Crystal, System, Theory, Remark, Result
interstitial C at the coherent interface of C54 TiSi2(001) with O-terminated α-quartz SiO2(0001), "most stable site, one solute atom per 0.59 nm², matched at 1:1 surface cells, rotated by 0.1°, SiO2 strained by -2.9% and -3.4%, with a the shortest axis and c the longest", DFT-r2SCAN, "an idealized interface, with no sites tried inside the SiO2", minimum C-Si distance from the solute 1.84 Å; minimum C-Ti distance from the solute 2.34 Å; net Bader charge of the C solute -2.69 e; Voronoi atomic volume of segregated C 12.7 Å3
gas-phase dissociative electron attachment e⁻ + SnH3Et → SnH3⁻ + C2H5, -, r²SCAN-D4//ωB97X-D3(BJ), not checked against measurements, thermodynamic threshold energy at 0 K 0.60 eV
the gas-phase reaction NbI5 + NH3 → NbI4(NH2) + HI, -, transition-state theory on ωB97M-V, not checked against measurements; the barrier from the reactants' complex may be much higher, log10 of the pseudo-first-order rate constant in s⁻¹ at 100 Pa of co-reactant and 200 °C -2.1; log10 of the pseudo-first-order rate constant in s⁻¹ at 100 Pa of co-reactant and 300 °C -1.3; log10 of the pseudo-first-order rate constant in s⁻¹ at 100 Pa of co-reactant and 400 °C -0.8
amorphous In-Ga-Zn oxide (In:Ga:Zn = 2:1:2), "O vacancy (charge +1; the missing O was bonded to 1 In and 3 Zn; nearest metals Zn at 1.6 Å, Zn at 1.9 Å, In at 2.5 Å, Zn at 3.2 Å and Zn at 3.5 Å)", HSE06 on r²SCAN geometries, not checked against measurements; a learned potential made the glass; this form is never the stable one in HSE06, "standard deviation of the complete electron paramagnetic resonance line shape from hyperfine coupling to indium, gallium and hydrogen nuclei 24.5 mT; standard deviation of the full EPR spectrum due to In, Ga and H hyperfine splittings excluding the largest-contributing nucleus 14.9 mT; spin participation ratio (as a fraction of a cell of about 160 atoms) 0.054"
"gallium zinc oxide (amorphous, 1 Ga per 5 Zn)", "Zn atom (bonded to 4 O; 3.28 Å from the defect) at an O vacancy holding one H (charge +1; as H on metal; the missing O was bonded to 2 Ga and 1 Zn; nearest metals Ga at 1.7 Å, Zn at 1.8 Å, Ga at 3.0 Å, Zn at 3.5 Å and Zn at 3.5 Å)", HSE06 on r²SCAN geometries, "such values missed their lab check; a learned potential made the glass; includes a lasting rearrangement of the glass; the sign means little, as η is near 1", nuclear quadrupole coupling constant C_Q of ⁶⁷Zn -9.5 MHz
CH3CCHC(CH)O/Mo(321), -, r²SCAN+rVV10//rev-vdW-DF2, the same calculation in rev-vdW-DF2 missed its lab check, "ΔEf (vs. CH4(g), H2O(g), H2(g)) 3.38 eV"
β-trisilicon tetranitride, "antisite Si on the N sublattice (SiN), lowest formation energy configuration for each q", DFT-HSE06, not checked against measurements, "relaxation volume in charge state +2 with the Fermi level at the valence band maximum 14.7 Å3; relaxation volume of the defect with charge +2, electron chemical potential at the CBM 19.2 Å3"
gas-phase dissociation SnCl4(NMe3) → SnCl4 + NMe3, -, PBE0-D3(BJ)//ωB97X-D3(BJ), not checked against measurements, D_0 0.78 eV